Relaxed structures from a DFT study of dicobalt hexacarbonyl tert-butylacetylene adsorbed on fluorinated rutile SnO2(110), with 4.7 terminal F and 4.7 bridging F per nm²

They can include metastable forms and reference structures, such as a clean host or a free molecule. Learned potentials proposed many of the starting structures, and made any amorphous part.

A slab (C12Co2F24H10O90Sn48), relaxed in r2SCAN+rVV10 with the first 78 atoms held:
186
Lattice="11.7086 0 0 4.0184 10.9974 0 0 0 38" pbc="T T F"
F 2.622 1.834 5.001
F 5.241 3.667 5.001
F 7.865 5.499 5.001
F 10.487 7.33 5.001
F 13.108 9.16 5.001
F 4.019 10.996 5
F 7.162 0.92 5.77
F 9.783 2.751 5.77
F 12.404 4.586 5.769
F 3.317 6.419 5.77
F 5.939 8.251 5.77
F 8.559 10.085 5.769
Sn 11.705 0.003 6.897
Sn 2.618 1.837 6.897
Sn 5.239 3.67 6.898
Sn 7.86 5.502 6.898
Sn 10.481 7.336 6.897
Sn 13.102 9.168 6.897
O 9.626 0.186 7.003
O 4.697 1.655 7.011
O 12.247 2.019 7.004
O 7.318 3.487 7.01
O 3.159 3.853 7.006
O 9.939 5.321 7.011
O 5.781 5.686 7.006
O 12.559 7.154 7.012
O 8.402 7.519 7.005
O 3.473 8.987 7.01
O 11.023 9.352 7.005
O 6.094 10.82 7.011
Sn 5.851 0.004 7.1
Sn 8.472 1.837 7.101
Sn 11.093 3.67 7.098
Sn 13.714 5.503 7.1
Sn 4.627 7.336 7.1
Sn 7.248 9.169 7.099
O 7.161 0.921 8.353
O 9.782 2.755 8.352
O 12.402 4.587 8.352
O 3.316 6.42 8.352
O 5.937 8.254 8.352
O 8.558 10.087 8.352
O 11.704 0.006 8.982
O 2.617 1.838 8.983
O 5.239 3.671 8.984
O 7.86 5.503 8.984
O 10.481 7.336 8.983
O 13.102 9.17 8.983
Sn 1.308 0.92 10.277
Sn 3.929 2.753 10.277
Sn 6.55 4.586 10.278
Sn 9.171 6.419 10.278
Sn 11.792 8.252 10.277
Sn 14.413 10.085 10.277
O 9.217 0.771 10.363
Sn 7.162 0.921 10.416
O 5.106 1.071 10.364
O 11.839 2.604 10.364
Sn 9.783 2.753 10.415
O 7.727 2.903 10.363
O 2.751 4.437 10.364
Sn 12.404 4.586 10.414
O 10.348 4.736 10.364
O 5.373 6.27 10.362
Sn 3.317 6.42 10.415
O 12.969 6.569 10.362
O 7.994 8.103 10.363
Sn 5.938 8.252 10.415
O 3.882 8.402 10.363
O 10.614 9.936 10.362
Sn 8.559 10.085 10.415
O 6.503 10.235 10.362
O 11.706 0.004 11.594
O 2.618 1.837 11.595
O 5.239 3.671 11.595
O 7.86 5.504 11.595
O 10.482 7.336 11.595
O 13.102 9.169 11.594
O 7.164 0.917 12.464
O 9.782 2.75 12.463
O 12.402 4.585 12.459
O 3.32 6.42 12.459
O 5.942 8.252 12.462
O 8.563 10.082 12.463
Sn 11.708 0.004 13.629
Sn 2.62 1.836 13.63
Sn 5.24 3.668 13.63
Sn 7.861 5.501 13.629
Sn 10.481 7.333 13.624
Sn 13.106 9.169 13.624
O 9.652 0.154 13.706
O 4.675 1.687 13.703
O 12.273 1.987 13.706
O 7.295 3.519 13.703
O 3.184 3.819 13.704
O 9.916 5.351 13.698
O 5.804 5.651 13.708
O 12.538 7.186 13.703
O 8.426 7.483 13.706
O 3.453 9.019 13.698
O 11.05 9.315 13.712
O 6.073 10.852 13.703
Sn 5.854 0.003 13.777
Sn 8.473 1.836 13.778
Sn 11.091 3.667 13.771
Sn 13.715 5.502 13.762
Sn 4.631 7.337 13.771
Sn 7.251 9.168 13.776
O 7.162 0.924 15.088
O 9.782 2.757 15.088
O 12.405 4.589 15.074
O 3.312 6.421 15.074
O 5.938 8.253 15.084
O 8.558 10.088 15.084
O 0.004 0.001 15.707
O 2.624 1.836 15.71
O 5.241 3.661 15.71
O 7.866 5.489 15.708
O 10.482 7.317 15.697
O 13.119 9.166 15.698
Sn 6.551 4.579 16.95
Sn 11.792 8.252 16.913
Sn 1.315 0.916 16.953
Sn 3.933 2.748 16.959
Sn 9.17 6.414 16.95
Sn 14.422 10.085 16.951
O 9.248 0.735 17.082
O 5.089 1.098 17.097
O 11.866 2.569 17.076
O 7.706 2.928 17.099
O 2.779 4.405 17.082
Sn 12.41 4.576 17.138
O 10.332 4.769 17.094
O 5.395 6.231 17.07
Sn 3.324 6.417 17.139
O 12.947 6.598 17.098
O 8.019 8.063 17.068
O 3.861 8.431 17.078
O 10.643 9.899 17.052
O 6.488 10.263 17.088
Sn 7.167 0.913 17.168
Sn 9.786 2.749 17.167
Sn 5.943 8.248 17.163
Sn 8.565 10.079 17.161
F 0.006 0.001 18.295
F 2.616 1.84 18.3
F 5.239 3.674 18.302
F 7.855 5.501 18.296
F 10.49 7.352 18.284
F 13.097 9.146 18.281
F 7.196 0.853 19.079
F 9.806 2.775 19.08
F 12.422 4.578 19.061
F 3.312 6.442 19.061
F 5.933 8.223 19.072
F 8.6 10.036 19.068
H 12.724 6.918 19.645
H 10.004 5.366 19.997
C 12.53 6.969 20.701
O 13.841 10.524 20.663
H 9.289 6.775 20.826
O 3.055 4.073 20.925
C 9.604 5.736 20.942
H 11.577 3.829 21.108
H 8.727 5.137 21.194
C 13.252 9.695 21.174
C 2.65 5.017 21.411
C 11.839 6.435 21.691
C 10.709 9.07 21.831
O 9.665 9.513 21.764
C 10.665 5.578 22.042
O 4.459 8.125 21.981
Co 12.34 8.395 22.015
C 11.137 4.111 22.064
C 3.528 7.476 22.06
H 10.269 3.472 22.239
Co 13.75 6.489 22.192
H 11.859 3.942 22.865
C 10.093 5.955 23.409
H 9.69 6.969 23.405
H 9.283 5.27 23.666
C 12.633 8.755 23.727
C 13.74 5.92 23.886
H 10.855 5.888 24.188
O 12.85 8.996 24.822
O 2.023 5.53 24.958

A slab (C12Co2F24H10O90Sn48), relaxed in r2SCAN+rVV10 with the first 78 atoms held:
186
Lattice="11.7086 0 0 4.0184 10.9974 0 0 0 38" pbc="T T F"
F 2.622 1.834 5.001
F 5.241 3.667 5.001
F 7.865 5.499 5.001
F 10.487 7.33 5.001
F 13.108 9.16 5.001
F 4.019 10.996 5
F 7.162 0.92 5.77
F 9.783 2.751 5.77
F 12.404 4.586 5.769
F 3.317 6.419 5.77
F 5.939 8.251 5.77
F 8.559 10.085 5.769
Sn 11.705 0.003 6.897
Sn 2.618 1.837 6.897
Sn 5.239 3.67 6.898
Sn 7.86 5.502 6.898
Sn 10.481 7.336 6.897
Sn 13.102 9.168 6.897
O 9.626 0.186 7.003
O 4.697 1.655 7.011
O 12.247 2.019 7.004
O 7.318 3.487 7.01
O 3.159 3.853 7.006
O 9.939 5.321 7.011
O 5.781 5.686 7.006
O 12.559 7.154 7.012
O 8.402 7.519 7.005
O 3.473 8.987 7.01
O 11.023 9.352 7.005
O 6.094 10.82 7.011
Sn 5.851 0.004 7.1
Sn 8.472 1.837 7.101
Sn 11.093 3.67 7.098
Sn 13.714 5.503 7.1
Sn 4.627 7.336 7.1
Sn 7.248 9.169 7.099
O 7.161 0.921 8.353
O 9.782 2.755 8.352
O 12.402 4.587 8.352
O 3.316 6.42 8.352
O 5.937 8.254 8.352
O 8.558 10.087 8.352
O 11.704 0.006 8.982
O 2.617 1.838 8.983
O 5.239 3.671 8.984
O 7.86 5.503 8.984
O 10.481 7.336 8.983
O 13.102 9.17 8.983
Sn 1.308 0.92 10.277
Sn 3.929 2.753 10.277
Sn 6.55 4.586 10.278
Sn 9.171 6.419 10.278
Sn 11.792 8.252 10.277
Sn 14.413 10.085 10.277
O 9.217 0.771 10.363
Sn 7.162 0.921 10.416
O 5.106 1.071 10.364
O 11.839 2.604 10.364
Sn 9.783 2.753 10.415
O 7.727 2.903 10.363
O 2.751 4.437 10.364
Sn 12.404 4.586 10.414
O 10.348 4.736 10.364
O 5.373 6.27 10.362
Sn 3.317 6.42 10.415
O 12.969 6.569 10.362
O 7.994 8.103 10.363
Sn 5.938 8.252 10.415
O 3.882 8.402 10.363
O 10.614 9.936 10.362
Sn 8.559 10.085 10.415
O 6.503 10.235 10.362
O 11.706 0.004 11.594
O 2.618 1.837 11.595
O 5.239 3.671 11.595
O 7.86 5.504 11.595
O 10.482 7.336 11.595
O 13.102 9.169 11.594
O 7.16 0.919 12.462
O 9.782 2.75 12.46
O 12.408 4.587 12.459
O 3.319 6.42 12.462
O 5.937 8.253 12.463
O 8.558 10.086 12.463
Sn 11.704 0.002 13.625
Sn 2.62 1.837 13.624
Sn 5.241 3.671 13.629
Sn 7.861 5.503 13.631
Sn 10.481 7.335 13.629
Sn 13.102 9.167 13.628
O 9.649 0.152 13.701
O 4.675 1.688 13.706
O 12.271 1.985 13.706
O 7.297 3.52 13.703
O 3.185 3.819 13.703
O 9.917 5.352 13.701
O 5.806 5.652 13.706
O 12.537 7.184 13.705
O 8.426 7.484 13.705
O 3.45 9.019 13.703
O 11.047 9.316 13.706
O 6.07 10.853 13.709
Sn 5.851 0.003 13.777
Sn 8.47 1.834 13.771
Sn 11.095 3.669 13.761
Sn 13.719 5.504 13.772
Sn 4.629 7.336 13.778
Sn 7.248 9.168 13.775
O 7.164 0.92 15.085
O 9.787 2.753 15.074
O 12.404 4.58 15.074
O 3.317 6.419 15.086
O 5.938 8.253 15.087
O 8.558 10.085 15.084
O 11.698 0 15.702
O 2.622 1.841 15.7
O 5.245 3.673 15.706
O 7.866 5.499 15.712
O 10.479 7.329 15.708
O 13.103 9.167 15.705
Sn 1.31 0.915 16.923
Sn 3.934 2.754 16.943
Sn 11.79 8.249 16.945
Sn 6.551 4.588 16.956
Sn 9.171 6.418 16.96
Sn 14.411 10.08 16.952
O 9.246 0.739 17.081
O 5.085 1.104 17.083
O 11.861 2.567 17.099
Sn 9.777 2.755 17.138
O 7.704 2.933 17.08
O 2.775 4.4 17.071
Sn 12.408 4.588 17.14
O 10.331 4.765 17.087
O 5.397 6.239 17.086
O 12.945 6.597 17.077
O 8.017 8.07 17.087
O 3.858 8.434 17.083
O 10.637 9.902 17.074
O 6.482 10.269 17.078
Sn 7.163 0.916 17.165
Sn 3.318 6.418 17.165
Sn 5.938 8.252 17.166
Sn 8.561 10.083 17.16
F 0.006 0.013 18.293
F 2.608 1.836 18.286
F 5.237 3.667 18.297
F 7.864 5.496 18.302
F 10.487 7.332 18.299
F 13.091 9.168 18.289
F 7.195 0.909 19.077
F 9.78 2.756 19.059
F 12.432 4.561 19.063
F 3.301 6.4 19.073
F 5.931 8.282 19.076
F 8.567 10.105 19.071
H 11.958 2.273 19.697
H 6.265 10.717 20.241
H 3.385 2.079 20.527
O 14.556 9.708 20.69
C 12.073 2.106 20.752
O 10.06 5.211 20.793
C 14.69 10.695 21.241
C 10.758 4.492 21.329
C 6.385 10.574 21.315
H 7.343 10.075 21.468
H 4.458 1.219 21.633
C 3.53 1.79 21.567
C 1.076 1.59 21.736
O 8.199 2.367 21.687
H 5.591 9.916 21.67
C 9.234 1.915 21.816
O 2.458 5.171 21.962
C 2.366 0.919 22.071
Co 10.874 1.238 22.08
C 13.29 4.453 22.055
H 3.639 2.691 22.17
Co 11.878 3.388 22.201
C 2.511 0.676 23.571
H 3.485 0.229 23.778
C 10.788 0.665 23.769
C 11.445 3.61 23.912
H 5.761 10.991 23.937
H 2.439 1.613 24.129
O 10.718 0.292 24.845
O 11.13 3.755 25

A slab (C12Co2F24H10O90Sn48), relaxed in r2SCAN+rVV10 with the first 78 atoms held:
186
Lattice="11.7086 0 0 4.0184 10.9974 0 0 0 38" pbc="T T F"
F 2.622 1.834 5.001
F 5.241 3.667 5.001
F 7.865 5.499 5.001
F 10.487 7.33 5.001
F 13.108 9.16 5.001
F 4.019 10.996 5
F 7.162 0.92 5.77
F 9.783 2.751 5.77
F 12.404 4.586 5.769
F 3.317 6.419 5.77
F 5.939 8.251 5.77
F 8.559 10.085 5.769
Sn 11.705 0.003 6.897
Sn 2.618 1.837 6.897
Sn 5.239 3.67 6.898
Sn 7.86 5.502 6.898
Sn 10.481 7.336 6.897
Sn 13.102 9.168 6.897
O 9.626 0.186 7.003
O 4.697 1.655 7.011
O 12.247 2.019 7.004
O 7.318 3.487 7.01
O 3.159 3.853 7.006
O 9.939 5.321 7.011
O 5.781 5.686 7.006
O 12.559 7.154 7.012
O 8.402 7.519 7.005
O 3.473 8.987 7.01
O 11.023 9.352 7.005
O 6.094 10.82 7.011
Sn 5.851 0.004 7.1
Sn 8.472 1.837 7.101
Sn 11.093 3.67 7.098
Sn 13.714 5.503 7.1
Sn 4.627 7.336 7.1
Sn 7.248 9.169 7.099
O 7.161 0.921 8.353
O 9.782 2.755 8.352
O 12.402 4.587 8.352
O 3.316 6.42 8.352
O 5.937 8.254 8.352
O 8.558 10.087 8.352
O 11.704 0.006 8.982
O 2.617 1.838 8.983
O 5.239 3.671 8.984
O 7.86 5.503 8.984
O 10.481 7.336 8.983
O 13.102 9.17 8.983
Sn 1.308 0.92 10.277
Sn 3.929 2.753 10.277
Sn 6.55 4.586 10.278
Sn 9.171 6.419 10.278
Sn 11.792 8.252 10.277
Sn 14.413 10.085 10.277
O 9.217 0.771 10.363
Sn 7.162 0.921 10.416
O 5.106 1.071 10.364
O 11.839 2.604 10.364
Sn 9.783 2.753 10.415
O 7.727 2.903 10.363
O 2.751 4.437 10.364
Sn 12.404 4.586 10.414
O 10.348 4.736 10.364
O 5.373 6.27 10.362
Sn 3.317 6.42 10.415
O 12.969 6.569 10.362
O 7.994 8.103 10.363
Sn 5.938 8.252 10.415
O 3.882 8.402 10.363
O 10.614 9.936 10.362
Sn 8.559 10.085 10.415
O 6.503 10.235 10.362
O 11.706 0.004 11.594
O 2.618 1.837 11.595
O 5.239 3.671 11.595
O 7.86 5.504 11.595
O 10.482 7.336 11.595
O 13.102 9.169 11.594
O 7.164 0.922 12.46
O 9.784 2.756 12.462
O 12.403 4.589 12.463
O 3.315 6.422 12.463
O 5.935 8.252 12.462
O 8.557 10.083 12.46
Sn 11.706 0.006 13.628
Sn 2.618 1.839 13.629
Sn 5.238 3.671 13.631
Sn 7.858 5.503 13.629
Sn 10.48 7.336 13.625
Sn 13.104 9.171 13.625
O 9.65 0.156 13.701
O 4.674 1.688 13.702
O 12.271 1.988 13.705
O 7.294 3.52 13.704
O 3.183 3.821 13.705
O 9.914 5.354 13.706
O 5.803 5.652 13.705
O 12.536 7.189 13.709
O 8.424 7.485 13.703
O 3.45 9.021 13.703
O 11.047 9.319 13.705
O 6.072 10.854 13.706
Sn 5.85 0.005 13.762
Sn 8.475 1.84 13.771
Sn 11.094 3.671 13.776
Sn 13.714 5.505 13.775
Sn 4.625 7.336 13.777
Sn 7.245 9.167 13.773
O 7.16 0.919 15.074
O 9.782 2.753 15.085
O 12.403 4.589 15.084
O 3.315 6.421 15.087
O 5.936 8.253 15.085
O 8.563 10.085 15.074
O 11.704 0.007 15.704
O 2.623 1.841 15.707
O 5.239 3.667 15.711
O 7.853 5.503 15.706
O 10.474 7.338 15.7
O 13.106 9.178 15.703
Sn 1.308 0.926 16.945
Sn 9.166 6.418 16.944
Sn 11.793 8.252 16.924
Sn 3.927 2.757 16.96
Sn 6.545 4.59 16.956
Sn 14.417 10.089 16.952
O 9.235 0.737 17.082
Sn 7.159 0.931 17.137
O 5.081 1.1 17.086
O 11.861 2.576 17.076
O 7.704 2.939 17.078
O 2.772 4.407 17.088
O 10.321 4.77 17.083
O 5.391 6.24 17.087
O 12.942 6.604 17.077
O 8.017 8.072 17.072
O 3.857 8.439 17.082
O 10.639 9.906 17.101
Sn 8.553 10.085 17.14
O 6.482 10.271 17.075
Sn 9.784 2.754 17.165
Sn 12.402 4.588 17.16
Sn 3.314 6.422 17.165
Sn 5.935 8.254 17.165
F 11.708 0.019 18.289
F 2.617 1.834 18.298
F 5.242 3.667 18.302
F 7.861 5.507 18.298
F 10.483 7.348 18.287
F 13.09 9.168 18.294
F 7.154 0.932 19.058
F 9.778 2.723 19.077
F 12.379 4.593 19.072
F 3.288 6.44 19.075
F 5.957 8.266 19.073
F 8.568 10.055 19.062
H 10.88 9.722 19.697
H 12.604 6.982 20.242
H 10.004 6.701 20.533
O 14.707 9.872 20.704
O 4.734 1.505 20.79
C 10.994 9.558 20.753
C 5.17 0.604 21.326
C 12.702 6.824 21.316
C 13.73 10.075 21.253
H 12.852 5.755 21.472
H 10.456 5.405 21.642
C 10.228 6.47 21.574
O 8.026 2.3 21.684
H 13.589 7.353 21.667
C 11.238 8.716 21.739
C 8.102 1.174 21.817
O 7.4 8.612 21.933
C 8.369 9.199 22.036
C 11.439 7.276 22.075
Co 12.207 10.4 22.085
H 9.342 6.671 22.176
Co 9.844 10.171 22.197
C 11.621 7.06 23.575
H 11.714 5.993 23.783
C 12.763 10.294 23.779
H 12.523 7.554 23.938
C 9.765 10.645 23.91
H 10.765 7.444 24.134
O 13.127 10.24 24.858
O 9.724 10.985 24.999

A slab (C12Co2F24H10O90Sn48), relaxed in r2SCAN+rVV10 with the first 78 atoms held:
186
Lattice="11.7086 0 0 4.0184 10.9974 0 0 0 38" pbc="T T F"
F 2.622 1.834 5.001
F 5.241 3.667 5.001
F 7.865 5.499 5.001
F 10.487 7.33 5.001
F 13.108 9.16 5.001
F 4.019 10.996 5
F 7.162 0.92 5.77
F 9.783 2.751 5.77
F 12.404 4.586 5.769
F 3.317 6.419 5.77
F 5.939 8.251 5.77
F 8.559 10.085 5.769
Sn 11.705 0.003 6.897
Sn 2.618 1.837 6.897
Sn 5.239 3.67 6.898
Sn 7.86 5.502 6.898
Sn 10.481 7.336 6.897
Sn 13.102 9.168 6.897
O 9.626 0.186 7.003
O 4.697 1.655 7.011
O 12.247 2.019 7.004
O 7.318 3.487 7.01
O 3.159 3.853 7.006
O 9.939 5.321 7.011
O 5.781 5.686 7.006
O 12.559 7.154 7.012
O 8.402 7.519 7.005
O 3.473 8.987 7.01
O 11.023 9.352 7.005
O 6.094 10.82 7.011
Sn 5.851 0.004 7.1
Sn 8.472 1.837 7.101
Sn 11.093 3.67 7.098
Sn 13.714 5.503 7.1
Sn 4.627 7.336 7.1
Sn 7.248 9.169 7.099
O 7.161 0.921 8.353
O 9.782 2.755 8.352
O 12.402 4.587 8.352
O 3.316 6.42 8.352
O 5.937 8.254 8.352
O 8.558 10.087 8.352
O 11.704 0.006 8.982
O 2.617 1.838 8.983
O 5.239 3.671 8.984
O 7.86 5.503 8.984
O 10.481 7.336 8.983
O 13.102 9.17 8.983
Sn 1.308 0.92 10.277
Sn 3.929 2.753 10.277
Sn 6.55 4.586 10.278
Sn 9.171 6.419 10.278
Sn 11.792 8.252 10.277
Sn 14.413 10.085 10.277
O 9.217 0.771 10.363
Sn 7.162 0.921 10.416
O 5.106 1.071 10.364
O 11.839 2.604 10.364
Sn 9.783 2.753 10.415
O 7.727 2.903 10.363
O 2.751 4.437 10.364
Sn 12.404 4.586 10.414
O 10.348 4.736 10.364
O 5.373 6.27 10.362
Sn 3.317 6.42 10.415
O 12.969 6.569 10.362
O 7.994 8.103 10.363
Sn 5.938 8.252 10.415
O 3.882 8.402 10.363
O 10.614 9.936 10.362
Sn 8.559 10.085 10.415
O 6.503 10.235 10.362
O 11.706 0.004 11.594
O 2.618 1.837 11.595
O 5.239 3.671 11.595
O 7.86 5.504 11.595
O 10.482 7.336 11.595
O 13.102 9.169 11.594
O 7.159 0.92 12.462
O 9.779 2.754 12.46
O 12.405 4.591 12.46
O 3.318 6.421 12.463
O 5.938 8.251 12.463
O 8.559 10.084 12.463
Sn 11.705 0.005 13.63
Sn 2.616 1.837 13.629
Sn 5.237 3.671 13.629
Sn 7.857 5.503 13.625
Sn 10.482 7.338 13.624
Sn 13.103 9.171 13.628
O 9.649 0.156 13.702
O 4.671 1.688 13.706
O 12.269 1.988 13.701
O 7.293 3.521 13.702
O 3.181 3.82 13.705
O 9.914 5.355 13.706
O 5.803 5.652 13.703
O 12.538 7.189 13.703
O 8.425 7.484 13.709
O 3.45 9.021 13.705
O 11.047 9.32 13.705
O 6.069 10.853 13.705
Sn 5.849 0.005 13.776
Sn 8.468 1.836 13.771
Sn 11.093 3.672 13.762
Sn 13.716 5.506 13.773
Sn 4.627 7.337 13.778
Sn 7.247 9.169 13.775
O 7.161 0.922 15.084
O 9.783 2.757 15.074
O 12.398 4.588 15.076
O 3.316 6.42 15.087
O 5.938 8.252 15.087
O 8.558 10.084 15.083
O 11.703 0.01 15.711
O 2.609 1.837 15.708
O 5.235 3.671 15.705
O 7.853 5.497 15.702
O 10.487 7.338 15.699
O 13.107 9.172 15.706
Sn 3.924 2.752 16.946
Sn 9.166 6.424 16.921
Sn 11.794 8.257 16.943
Sn 1.305 0.921 16.96
Sn 6.543 4.586 16.952
Sn 14.414 10.086 16.956
O 9.237 0.739 17.08
O 5.08 1.102 17.073
O 11.859 2.577 17.089
Sn 9.781 2.747 17.137
O 7.705 2.941 17.079
O 2.768 4.404 17.079
Sn 12.406 4.589 17.143
O 10.32 4.77 17.098
O 5.394 6.236 17.084
O 12.942 6.603 17.073
O 8.018 8.072 17.076
O 3.861 8.435 17.088
O 10.639 9.905 17.082
O 6.479 10.268 17.088
Sn 7.157 0.923 17.163
Sn 3.315 6.421 17.166
Sn 5.937 8.252 17.167
Sn 8.557 10.088 17.159
F 11.699 0.009 18.302
F 2.615 1.843 18.299
F 5.234 3.658 18.291
F 7.872 5.508 18.291
F 10.475 7.327 18.285
F 13.099 9.168 18.297
F 7.159 0.954 19.075
F 9.774 2.753 19.059
F 12.384 4.615 19.066
F 3.291 6.412 19.074
F 5.97 8.232 19.077
F 8.579 10.087 19.07
H 10.077 4.955 19.704
H 8.396 7.761 20.285
H 11.022 7.935 20.5
O 6.224 4.972 20.656
O 12.125 2.133 20.78
C 9.95 5.125 20.757
C 7.186 4.73 21.214
C 11.688 3.029 21.325
C 8.341 7.926 21.36
C 10.835 8.178 21.545
H 8.242 9.001 21.517
H 10.654 9.252 21.616
O 8.746 1.438 21.696
C 9.738 5.976 21.741
H 7.445 7.436 21.742
C 8.705 2.567 21.817
Co 8.68 4.343 22.072
C 12.565 5.371 22.143
O 13.562 5.917 22.098
C 9.607 7.423 22.081
H 11.728 7.943 22.125
Co 11.049 4.454 22.219
C 9.477 7.646 23.586
C 8.084 4.491 23.748
H 9.431 8.716 23.795
C 11.046 3.928 23.917
H 8.569 7.187 23.977
H 10.335 7.229 24.119
O 7.688 4.575 24.814
O 11.033 3.554 24.995

A slab (C12Co2F24H10O90Sn48), relaxed in r2SCAN+rVV10 with the first 78 atoms held:
186
Lattice="11.7086 0 0 4.0184 10.9974 0 0 0 38" pbc="T T F"
F 2.622 1.834 5.001
F 5.241 3.667 5.001
F 7.865 5.499 5.001
F 10.487 7.33 5.001
F 13.108 9.16 5.001
F 4.019 10.996 5
F 7.162 0.92 5.77
F 9.783 2.751 5.77
F 12.404 4.586 5.769
F 3.317 6.419 5.77
F 5.939 8.251 5.77
F 8.559 10.085 5.769
Sn 11.705 0.003 6.897
Sn 2.618 1.837 6.897
Sn 5.239 3.67 6.898
Sn 7.86 5.502 6.898
Sn 10.481 7.336 6.897
Sn 13.102 9.168 6.897
O 9.626 0.186 7.003
O 4.697 1.655 7.011
O 12.247 2.019 7.004
O 7.318 3.487 7.01
O 3.159 3.853 7.006
O 9.939 5.321 7.011
O 5.781 5.686 7.006
O 12.559 7.154 7.012
O 8.402 7.519 7.005
O 3.473 8.987 7.01
O 11.023 9.352 7.005
O 6.094 10.82 7.011
Sn 5.851 0.004 7.1
Sn 8.472 1.837 7.101
Sn 11.093 3.67 7.098
Sn 13.714 5.503 7.1
Sn 4.627 7.336 7.1
Sn 7.248 9.169 7.099
O 7.161 0.921 8.353
O 9.782 2.755 8.352
O 12.402 4.587 8.352
O 3.316 6.42 8.352
O 5.937 8.254 8.352
O 8.558 10.087 8.352
O 11.704 0.006 8.982
O 2.617 1.838 8.983
O 5.239 3.671 8.984
O 7.86 5.503 8.984
O 10.481 7.336 8.983
O 13.102 9.17 8.983
Sn 1.308 0.92 10.277
Sn 3.929 2.753 10.277
Sn 6.55 4.586 10.278
Sn 9.171 6.419 10.278
Sn 11.792 8.252 10.277
Sn 14.413 10.085 10.277
O 9.217 0.771 10.363
Sn 7.162 0.921 10.416
O 5.106 1.071 10.364
O 11.839 2.604 10.364
Sn 9.783 2.753 10.415
O 7.727 2.903 10.363
O 2.751 4.437 10.364
Sn 12.404 4.586 10.414
O 10.348 4.736 10.364
O 5.373 6.27 10.362
Sn 3.317 6.42 10.415
O 12.969 6.569 10.362
O 7.994 8.103 10.363
Sn 5.938 8.252 10.415
O 3.882 8.402 10.363
O 10.614 9.936 10.362
Sn 8.559 10.085 10.415
O 6.503 10.235 10.362
O 11.706 0.004 11.594
O 2.618 1.837 11.595
O 5.239 3.671 11.595
O 7.86 5.504 11.595
O 10.482 7.336 11.595
O 13.102 9.169 11.594
O 7.16 0.923 12.464
O 9.78 2.753 12.463
O 12.401 4.585 12.459
O 3.319 6.421 12.459
O 5.939 8.255 12.462
O 8.558 10.088 12.463
Sn 11.703 0.004 13.628
Sn 2.616 1.837 13.625
Sn 5.24 3.673 13.626
Sn 7.861 5.505 13.629
Sn 10.482 7.338 13.629
Sn 13.101 9.17 13.63
O 9.648 0.154 13.704
O 4.672 1.691 13.71
O 12.269 1.987 13.702
O 7.294 3.523 13.704
O 3.183 3.82 13.705
O 9.917 5.355 13.706
O 5.804 5.655 13.701
O 12.538 7.187 13.702
O 8.426 7.487 13.705
O 3.449 9.019 13.704
O 11.046 9.32 13.704
O 6.069 10.853 13.707
Sn 5.85 0.006 13.776
Sn 8.47 1.838 13.778
Sn 11.09 3.669 13.772
Sn 13.714 5.504 13.76
Sn 4.63 7.339 13.771
Sn 7.249 9.17 13.777
O 7.16 0.922 15.087
O 9.782 2.755 15.086
O 12.409 4.586 15.074
O 3.314 6.418 15.073
O 5.937 8.252 15.085
O 8.558 10.088 15.085
O 11.698 0.005 15.706
O 2.61 1.84 15.701
O 5.241 3.68 15.704
O 7.859 5.507 15.705
O 10.486 7.341 15.708
O 13.101 9.167 15.711
Sn 1.302 0.92 16.944
Sn 3.929 2.754 16.925
Sn 9.171 6.425 16.945
Sn 6.553 4.591 16.953
Sn 11.79 8.257 16.96
Sn 14.409 10.089 16.955
O 9.236 0.742 17.088
O 5.078 1.106 17.077
O 11.862 2.574 17.072
O 7.701 2.941 17.082
O 2.775 4.408 17.103
Sn 12.398 4.588 17.139
O 10.327 4.773 17.074
O 5.389 6.236 17.083
Sn 3.313 6.431 17.136
O 12.944 6.599 17.084
O 8.015 8.075 17.077
O 3.859 8.438 17.076
O 10.635 9.907 17.089
O 6.475 10.27 17.083
Sn 7.159 0.925 17.166
Sn 9.78 2.757 17.165
Sn 5.938 8.254 17.165
Sn 8.557 10.087 17.161
F 11.706 0.009 18.298
F 2.619 1.85 18.288
F 5.225 3.67 18.295
F 7.863 5.518 18.289
F 10.48 7.333 18.298
F 13.105 9.166 18.301
F 7.13 0.944 19.076
F 9.801 2.769 19.073
F 12.41 4.558 19.061
F 3.306 6.438 19.057
F 5.931 8.223 19.077
F 8.533 10.095 19.073
H 3.009 4.239 19.697
H 4.71 1.496 20.242
H 2.113 1.23 20.556
O 6.829 4.403 20.707
C 3.12 4.08 20.754
O 12.584 7.02 20.77
C 4.819 1.346 21.316
C 5.852 4.606 21.255
C 13.019 6.122 21.312
H 4.972 0.279 21.479
C 2.347 0.999 21.595
H 5.709 1.878 21.654
C 3.362 3.242 21.744
O 4.162 7.826 21.678
H 6.592 10.93 21.661
C 4.239 6.7 21.813
O 11.233 3.134 21.938
C 12.2 3.723 22.037
C 3.563 1.803 22.083
Co 4.328 4.929 22.086
H 1.467 1.2 22.206
Co 1.966 4.698 22.193
C 3.756 1.593 23.583
H 3.846 0.526 23.795
C 4.885 4.829 23.78
H 4.664 2.084 23.937
C 13.595 5.184 23.902
H 2.906 1.984 24.147
O 5.25 4.778 24.859
O 13.555 5.533 24.989
